According to HSE06-D3(BJ)//r2SCAN+rVV10, (dimethylamino)trimethylsilane adsorbed on methyl-functionalized amorphous SiO2 (model of SiOCH) with 2.8 Si-CH3/nm² and 1.4 OH/nm² (simulation cell cross-section 1.45 nm²) (remark: not checked against measurements; one patch of a glass that a learned potential made; the slab may have a lower form) has a molecular adsorption energy (negative if bound) of -0.88 eV.